DFT results

ordered In0.5Al0.5O (space group No. 166) was studied in r²SCAN, where its colour CIELAB (L*) equals 63, its colour CIELAB (a*) equals 2, its colour CIELAB (b*) equals -9 and its colour CIELAB (C*) equals 9. SrAuScTe3 (space group No. 62) was studied in r²SCAN+rVV10, where its mean Bader basin volume (Sr) equals 19.8 Å³, its mean Bader basin volume (Au) equals 23.6 Å³, its mean Bader basin volume (Sc) equals 11.8 Å³ and its mean Bader basin volume (Te) equals 38.9 Å³. Within HSE, C12H17BrO2 (space group No. 2) is found to have a calculated least direct gap of 4.43 eV and a calculated band gap with spin-orbit coupling of 4.43 eV. RbFeF4 (space group No. 57) was studied in r²SCAN+U, where its formation energy equals -2.8 eV per atom.